Computed values

ordered ZrI1.5Cl1.5 in P-62m; r2SCAN+rVV10 shifted to the HSE06 gap; photon energy hν at the 10 per micron onset of direct absorption: 1.23 eV; photovoltaic efficiency limit of a 0.5 μm film from direct optical transitions: 23.8 %